Simulation summary

According to HSE06, the (1 0 1) intermetallic Ti3ZnAl2 surface (space group P4/mmm) (slab thickness = 10.8 Å) has a work function φ of 3.86 eV.
According to r2SCAN, the (1 0 0) ZrCuSiP surface (space group P4/nmm) (slab thickness = 7.1 Å) has a work function φ of 4.71 eV.